Relaxed structures from a DFT study of Cr on Ga's site at the Ga core of the Lomer edge dislocation in GaAs (F-43m)

They can include metastable forms and reference structures, such as a clean host or a free molecule. Learned potentials proposed many of the starting structures, and made any amorphous part.

The defect in the dipole's cell (As280CrGa279, net moment 3 μB), relaxed in r2SCAN:
560
Lattice="19.9079 -20.1493 -2.0116 19.9108 20.1493 1.9971 0 0 16.0337" pbc="T T T"
Ga 19.948 -18.003 -0.008
As 22.041 -16.564 -0.009
As 18.072 -16.511 -0.008
Ga 24.43 -12.283 -0.01
Ga 20.438 -12.248 -0.01
Ga 16.544 -12.14 -0.008
Ga 12.63 -11.976 -0.007
As 26.51 -10.883 -0.01
As 18.53 -10.752 -0.01
As 22.452 -10.812 -0.01
As 10.615 -10.67 -0.008
As 14.637 -10.676 -0.009
Ga 8.636 -6.671 -0.005
Ga 12.598 -6.678 -0.003
Ga 16.507 -6.573 -0.002
Ga 20.37 -6.477 -0.007
Ga 24.378 -6.468 -0.01
Ga 28.469 -6.378 -0.011
Ga 32.583 -6.379 -0.012
As 10.62 -5.359 -0.005
As 6.73 -5.22 -0.006
As 14.512 -5.239 0.009
As 18.358 -5.04 -0.005
As 22.319 -5.027 -0.008
As 26.357 -4.975 -0.01
As 34.694 -4.976 -0.013
As 30.526 -4.854 -0.012
Ga 9.385 -1.232 0.015
Ga 5.55 -0.819 0
Ga 15.678 -0.823 -0.003
Ga 1.54 -0.742 0
Ga 19.69 -0.742 -0.007
Ga 23.727 -0.698 -0.009
Ga 37.323 -0.698 -0.014
Ga 27.818 -0.621 -0.01
Ga 33.233 -0.62 -0.012
Ga 11.81 -1.203 0.125
As 19.552 -19.404 1.997
Ga 18.29 -15.095 1.996
Ga 22.256 -15.14 1.995
As 20.327 -13.672 1.994
As 24.344 -13.735 1.994
As 16.475 -13.518 1.997
Ga 18.534 -9.365 1.998
Ga 22.455 -9.367 1.995
Ga 26.5 -9.393 1.994
Ga 10.614 -9.333 2
Ga 14.627 -9.335 1.998
As 8.605 -8.018 1.997
As 12.623 -8.02 2
As 16.582 -7.94 2.001
As 20.472 -7.901 1.997
As 24.464 -7.929 1.994
As 28.512 -7.875 1.993
Ga 10.61 -4.035 2.007
Ga 6.838 -3.868 2.004
Ga 14.393 -3.866 2.005
Ga 18.161 -3.626 1.998
Ga 22.13 -3.596 1.996
Ga 26.221 -3.519 1.994
Ga 34.83 -3.52 1.992
Ga 30.526 -3.361 1.993
As 8.784 -2.52 2.007
As 5.117 -2.215 2.002
As 16.112 -2.214 2
As 20.049 -2.148 1.997
As 24.058 -2.117 1.996
As 36.991 -2.118 1.99
As 28.223 -2.023 1.994
As 32.828 -2.023 1.992
Ga 8.178 1.913 2.004
Ga 13.054 1.927 2.008
Ga 4.051 2.099 2.004
Ga 17.18 2.1 1.998
Ga 21.192 2.146 1.996
Ga 25.129 2.206 1.995
Ga 35.922 2.206 1.99
Ga 28.792 2.682 1.993
Ga 32.259 2.682 1.992
As 10.615 3.11 2.002
As 6.237 3.471 2.003
As 14.997 3.475 2.003
As 19.098 3.585 1.998
As 23.068 3.638 1.996
As 26.77 3.933 1.994
As 34.281 3.933 1.992
As 30.525 4.278 1.993
Ga 8.599 7.72 2
Ga 12.633 7.718 1.998
Ga 16.709 7.863 1.994
Ga 20.703 7.899 1.994
Ga 24.598 8.01 1.992
Ga 28.511 8.173 1.992
As 10.616 9.243 2
As 14.63 9.265 1.998
As 18.687 9.334 1.995
As 22.61 9.396 1.993
As 26.505 9.475 1.989
Ga 24.647 13.588 1.993
Ga 16.766 13.68 1.998
Ga 20.775 13.673 1.996
As 18.825 15.122 1.997
As 22.788 15.112 1.995
As 12.439 -2.529 2.052
Ga 19.948 -18.003 4.001
As 22.041 -16.563 4
As 18.072 -16.51 4.001
Ga 20.441 -12.252 4.001
Ga 24.431 -12.283 4
Ga 16.545 -12.143 4.002
Ga 12.63 -11.979 4.003
As 26.51 -10.883 3.998
As 18.534 -10.758 4.002
As 22.453 -10.813 4
As 10.614 -10.675 4.004
As 14.638 -10.68 4.003
Ga 8.626 -6.684 4.005
Ga 12.597 -6.678 4.003
Ga 16.502 -6.57 4.003
Ga 20.369 -6.477 4
Ga 24.378 -6.468 3.999
Ga 28.469 -6.378 3.998
Ga 32.582 -6.379 3.997
As 10.607 -5.376 4.004
As 6.721 -5.231 4.005
As 14.507 -5.233 4.003
As 18.356 -5.039 4.001
As 22.318 -5.027 4
As 26.357 -4.975 3.998
As 34.693 -4.976 3.996
As 30.525 -4.854 3.997
Ga 9.391 -1.235 4.003
Ga 11.824 -1.228 4.005
Ga 5.548 -0.823 4.006
Ga 15.674 -0.819 4.002
Ga 1.538 -0.743 4.008
Ga 19.691 -0.742 4.001
Ga 23.727 -0.698 4
Ga 37.322 -0.698 3.995
Ga 27.818 -0.62 3.998
Ga 33.232 -0.62 3.996
As 7.742 0.531 4.005
As 13.478 0.534 4.003
As 3.673 0.695 4.008
As 17.553 0.695 4.001
As 21.586 0.745 4
As 25.622 0.818 4
As 35.428 0.819 3.994
As 29.282 1.344 3.998
As 31.769 1.345 3.997
Ga 10.614 4.637 4.005
Ga 6.4 4.914 4.006
Ga 14.834 4.921 4.003
Ga 18.886 5.009 4.001
Ga 22.852 5.055 4
Ga 26.68 5.307 3.997
Ga 34.371 5.307 3.995
Ga 30.526 5.579 3.996
As 8.58 6.216 4.005
As 12.651 6.216 4.004
As 16.798 6.416 4.003
As 20.814 6.478 4.001
As 24.666 6.633 3.997
As 28.516 6.839 3.996
As 32.535 6.839 3.995
Ga 10.617 10.747 4.004
Ga 14.642 10.754 4.003
Ga 18.686 10.779 4.002
Ga 22.611 10.788 3.998
Ga 26.514 10.816 3.996
As 16.678 12.219 4.003
As 20.669 12.248 4
As 24.562 12.216 3.996
As 12.631 12.273 4.004
Ga 22.98 16.524 4.001
Ga 19.011 16.553 4.002
As 21.092 18.001 4.001
As 19.553 -19.404 6.005
Ga 18.29 -15.095 6.006
Ga 22.257 -15.142 6.006
As 20.328 -13.673 6.006
As 24.345 -13.737 6.004
As 16.475 -13.518 6.008
Ga 18.534 -9.365 6.006
Ga 22.455 -9.367 6.004
Ga 26.5 -9.394 6.003
Ga 10.614 -9.333 6.008
Ga 14.627 -9.335 6.007
As 8.605 -8.019 6.013
As 12.623 -8.02 6.006
As 16.582 -7.94 6.005
As 20.472 -7.901 6.004
As 24.464 -7.929 6.003
As 28.511 -7.875 6.002
Ga 10.61 -4.035 6.002
Ga 6.837 -3.868 6.005
Ga 14.393 -3.866 6.002
Ga 18.161 -3.626 6.005
Ga 22.13 -3.596 6.004
Ga 26.221 -3.519 6.002
Ga 34.83 -3.52 6
Ga 30.526 -3.361 6.001
As 8.783 -2.52 5.999
As 12.439 -2.529 5.959
As 5.117 -2.215 6.011
As 16.111 -2.213 6.004
As 20.048 -2.148 6.005
As 24.058 -2.117 6.004
As 36.991 -2.118 5.999
As 28.223 -2.023 6.002
As 32.827 -2.023 6
Ga 8.177 1.913 6.007
Ga 13.053 1.927 5.999
Ga 4.051 2.1 6.011
Ga 17.18 2.1 6.004
Ga 21.192 2.147 6.004
Ga 25.129 2.207 6.004
Ga 35.922 2.207 5.999
Ga 28.792 2.683 6.002
Ga 32.259 2.683 6.001
As 10.614 3.11 6.007
As 6.236 3.471 6.009
As 14.997 3.475 6.003
As 19.098 3.585 6.006
As 23.068 3.639 6.005
As 26.77 3.934 6.002
As 34.281 3.934 6
As 30.525 4.28 6.001
Ga 8.599 7.72 6.01
Ga 12.633 7.718 6.009
Ga 16.709 7.863 6.011
Ga 20.702 7.899 6.007
Ga 24.597 8.009 6.003
Ga 28.509 8.171 6.002
As 10.616 9.243 6.009
As 14.63 9.264 6.009
As 18.687 9.334 6.009
As 22.609 9.396 6.004
As 26.503 9.472 6.003
Ga 24.639 13.581 6.003
Ga 16.764 13.679 6.007
Ga 20.772 13.671 6.006
As 18.822 15.121 6.006
As 22.783 15.11 6.005
Ga 11.809 -1.203 7.887
Ga 19.95 -18.003 8.01
As 22.044 -16.566 8.009
As 18.073 -16.512 8.01
Ga 24.431 -12.284 8.008
Ga 20.438 -12.248 8.011
Ga 16.544 -12.14 8.012
Ga 12.63 -11.976 8.014
As 26.51 -10.884 8.007
As 18.53 -10.752 8.014
As 22.453 -10.812 8.008
As 10.615 -10.67 8.016
As 14.637 -10.677 8.013
Ga 8.636 -6.671 8.014
Ga 12.598 -6.678 8.009
Ga 16.507 -6.572 8.007
Ga 20.37 -6.477 8.008
Ga 24.378 -6.468 8.007
Ga 28.469 -6.378 8.006
Ga 32.583 -6.378 8.005
As 10.62 -5.36 8.012
As 6.73 -5.221 8.015
As 14.511 -5.239 7.998
As 18.358 -5.039 8.008
As 22.319 -5.027 8.008
As 26.357 -4.975 8.007
As 34.694 -4.975 8.005
As 30.525 -4.854 8.006
Ga 9.384 -1.232 7.991
Ga 5.549 -0.819 8.013
Ga 15.677 -0.823 8.007
Ga 1.539 -0.742 8.016
Ga 19.69 -0.742 8.009
Ga 23.726 -0.698 8.008
Ga 37.323 -0.698 8.003
Ga 27.818 -0.62 8.006
Ga 33.232 -0.62 8.005
As 7.741 0.536 8.011
As 13.482 0.534 7.99
As 3.673 0.697 8.015
As 17.552 0.696 8.007
As 21.585 0.746 8.008
As 25.621 0.818 8.008
As 35.429 0.819 8.003
As 29.282 1.344 8.006
As 31.769 1.345 8.005
Ga 10.614 4.635 8.011
Ga 6.401 4.91 8.015
Ga 14.823 4.898 8.019
Ga 18.882 5.005 8.012
Ga 22.85 5.054 8.01
Ga 26.679 5.307 8.008
Ga 34.371 5.307 8.005
Ga 30.525 5.579 8.006
As 8.579 6.215 8.013
As 12.649 6.211 8.013
As 16.789 6.403 8.016
As 20.811 6.475 8.011
As 24.665 6.633 8.009
As 28.515 6.838 8.008
As 32.535 6.839 8.006
Ga 10.617 10.747 8.013
Ga 14.642 10.754 8.013
Ga 18.687 10.78 8.013
Ga 22.611 10.789 8.01
Ga 26.513 10.815 8.01
As 16.678 12.219 8.012
As 20.67 12.249 8.011
As 24.563 12.216 8.01
As 12.63 12.273 8.013
Ga 22.979 16.524 8.009
Ga 19.011 16.553 8.01
As 21.091 18.001 8.009
As 12.457 -2.469 9.846
As 19.56 -19.405 10.014
Ga 18.291 -15.095 10.014
Ga 22.257 -15.142 10.013
As 20.328 -13.673 10.014
As 24.346 -13.738 10.012
As 16.475 -13.519 10.015
Ga 18.527 -9.355 10.018
Ga 22.454 -9.366 10.012
Ga 26.499 -9.394 10.011
Ga 10.617 -9.325 10.02
Ga 14.626 -9.329 10.017
As 8.612 -8.003 10.025
As 12.625 -8.009 10.02
As 16.574 -7.925 10.021
As 20.47 -7.899 10.013
As 24.463 -7.929 10.011
As 28.511 -7.875 10.01
Ga 10.632 -4 10.004
Ga 14.385 -3.856 9.979
Ga 6.859 -3.846 10.011
Ga 18.162 -3.627 10.012
Ga 22.13 -3.595 10.012
Ga 26.22 -3.519 10.011
Ga 34.832 -3.519 10.009
Ga 30.526 -3.36 10.01
As 8.808 -2.488 10.014
As 5.126 -2.208 10.02
As 16.117 -2.215 10.011
As 20.048 -2.148 10.012
As 24.058 -2.117 10.012
As 36.993 -2.117 10.007
As 28.222 -2.023 10.011
As 32.828 -2.023 10.009
Ga 8.187 1.91 10.02
Ga 13.021 1.87 10.016
Ga 4.056 2.099 10.02
Ga 17.168 2.092 10.015
Ga 21.187 2.145 10.013
Ga 25.126 2.206 10.013
Ga 35.923 2.207 10.007
Ga 28.791 2.682 10.01
Ga 32.259 2.682 10.009
As 10.61 3.107 10.013
As 14.97 3.44 10.022
As 6.242 3.466 10.018
As 19.089 3.578 10.016
As 23.065 3.636 10.014
As 26.768 3.932 10.011
As 34.281 3.933 10.009
As 30.525 4.278 10.01
Ga 8.599 7.718 10.018
Ga 12.632 7.716 10.018
Ga 16.707 7.86 10.018
Ga 20.702 7.899 10.015
Ga 24.598 8.01 10.015
Ga 28.511 8.173 10.013
As 10.616 9.242 10.017
As 14.629 9.263 10.017
As 18.686 9.333 10.017
As 22.61 9.396 10.015
As 26.505 9.474 10.017
Ga 24.647 13.588 10.013
Ga 16.766 13.68 10.016
Ga 20.775 13.674 10.015
As 18.825 15.122 10.015
As 22.788 15.113 10.014
Ga 19.95 -18.003 12.018
As 22.044 -16.566 12.016
As 18.073 -16.512 12.017
Ga 24.431 -12.284 12.015
Ga 20.439 -12.249 12.017
Ga 16.544 -12.141 12.019
Ga 12.631 -11.977 12.02
As 26.51 -10.884 12.015
As 18.531 -10.753 12.018
As 22.453 -10.812 12.016
As 10.615 -10.672 12.021
As 14.637 -10.677 12.019
Ga 12.605 -6.66 12.02
Ga 8.647 -6.645 12.022
Ga 16.482 -6.541 12.019
Ga 20.366 -6.475 12.017
Ga 24.377 -6.468 12.015
Ga 28.468 -6.378 12.014
Ga 32.583 -6.378 12.013
As 10.635 -5.326 12.021
As 6.736 -5.203 12.022
As 14.49 -5.184 12.02
As 18.355 -5.035 12.018
As 22.317 -5.027 12.016
As 26.356 -4.975 12.015
As 34.695 -4.975 12.013
As 30.526 -4.854 12.014
Cr 12.046 -1.532 12.024
Ga 9.508 -1.21 12.017
Ga 5.578 -0.819 12.023
Ga 15.658 -0.837 12.02
Ga 1.55 -0.741 12.024
Ga 19.683 -0.745 12.018
Ga 23.724 -0.698 12.016
Ga 37.327 -0.698 12.011
Ga 27.816 -0.62 12.015
Ga 33.234 -0.62 12.013
As 7.79 0.519 12.022
As 13.409 0.456 12.021
As 3.693 0.693 12.024
As 17.537 0.685 12.018
As 21.578 0.743 12.017
As 25.619 0.817 12.017
As 35.432 0.818 12.011
As 29.281 1.343 12.014
As 31.769 1.344 12.013
Ga 10.613 4.63 12.021
Ga 6.401 4.909 12.023
Ga 14.822 4.894 12.02
Ga 18.88 5.004 12.018
Ga 22.849 5.053 12.018
Ga 26.679 5.306 12.015
Ga 34.372 5.306 12.013
Ga 30.526 5.578 12.014
As 8.58 6.213 12.022
As 12.648 6.209 12.021
As 16.787 6.401 12.02
As 20.81 6.473 12.018
As 24.664 6.63 12.017
As 28.516 6.837 12.015
As 32.535 6.837 12.014
Ga 10.617 10.747 12.021
Ga 14.642 10.754 12.02
Ga 18.688 10.781 12.019
Ga 22.615 10.792 12.018
Ga 26.521 10.825 12.02
As 16.679 12.219 12.02
As 20.672 12.25 12.018
As 24.567 12.221 12.019
As 12.631 12.273 12.021
Ga 22.987 16.528 12.018
Ga 19.015 16.555 12.019
As 21.097 18.003 12.018
As 19.553 -19.404 14.022
Ga 18.29 -15.095 14.021
Ga 22.257 -15.142 14.02
As 20.328 -13.673 14.02
As 24.345 -13.737 14.019
As 16.475 -13.519 14.023
Ga 18.527 -9.355 14.019
Ga 22.454 -9.366 14.02
Ga 26.499 -9.393 14.019
Ga 10.617 -9.325 14.022
Ga 14.626 -9.329 14.022
As 8.612 -8.003 14.019
As 12.625 -8.009 14.02
As 16.574 -7.925 14.017
As 20.47 -7.899 14.021
As 24.463 -7.928 14.019
As 28.511 -7.875 14.018
Ga 10.635 -3.999 14.036
Ga 6.862 -3.845 14.032
Ga 18.164 -3.627 14.024
Ga 22.13 -3.596 14.021
Ga 26.221 -3.519 14.019
Ga 34.832 -3.52 14.017
Ga 30.526 -3.36 14.018
As 8.81 -2.486 14.023
As 5.127 -2.208 14.027
As 16.118 -2.216 14.028
As 20.049 -2.148 14.023
As 24.058 -2.117 14.021
As 36.994 -2.117 14.015
As 28.222 -2.023 14.019
As 32.829 -2.023 14.017
Ga 8.187 1.91 14.025
Ga 13.021 1.871 14.024
Ga 4.056 2.099 14.028
Ga 17.168 2.091 14.021
Ga 21.187 2.144 14.021
Ga 25.126 2.206 14.021
Ga 35.923 2.206 14.015
Ga 28.792 2.681 14.019
Ga 32.259 2.681 14.017
As 10.61 3.107 14.029
As 14.97 3.441 14.019
As 6.242 3.466 14.027
As 19.089 3.578 14.021
As 23.064 3.635 14.021
As 26.768 3.932 14.019
As 34.282 3.933 14.017
As 30.525 4.277 14.018
Ga 8.599 7.718 14.026
Ga 12.632 7.716 14.024
Ga 16.707 7.86 14.021
Ga 20.702 7.899 14.021
Ga 24.598 8.01 14.02
Ga 28.511 8.172 14.019
As 10.616 9.242 14.025
As 14.629 9.263 14.024
As 18.686 9.333 14.022
As 22.61 9.396 14.02
As 26.505 9.474 14.02
Ga 24.656 13.596 14.02
Ga 16.767 13.681 14.024
Ga 20.778 13.675 14.022
As 18.826 15.123 14.022
As 22.791 15.115 14.021
Ga 14.387 -3.857 14.062
As 12.461 -2.469 14.201
As 7.741 0.536 16.034
As 13.483 0.534 16.05
As 3.674 0.697 16.034
As 17.553 0.695 16.028
As 21.585 0.745 16.026
As 25.621 0.817 16.025
As 35.429 0.818 16.019
As 29.282 1.343 16.023
As 31.769 1.344 16.022
Ga 10.614 4.635 16.031
Ga 6.401 4.91 16.03
Ga 14.824 4.899 16.021
Ga 18.881 5.004 16.024
Ga 22.85 5.053 16.025
Ga 26.679 5.306 16.023
Ga 34.372 5.306 16.021
Ga 30.526 5.578 16.022
As 8.579 6.215 16.031
As 12.649 6.212 16.028
As 16.789 6.404 16.023
As 20.811 6.474 16.025
As 24.664 6.63 16.023
As 28.516 6.837 16.022
As 32.535 6.838 16.021
Ga 10.617 10.747 16.029
Ga 14.643 10.754 16.027
Ga 18.689 10.781 16.026
Ga 22.615 10.792 16.023
Ga 26.521 10.825 16.02
As 16.679 12.219 16.027
As 20.672 12.25 16.025
As 24.567 12.221 16.021
As 12.631 12.274 16.029
Ga 22.988 16.527 16.025
Ga 19.015 16.554 16.027
As 21.098 18.002 16.025
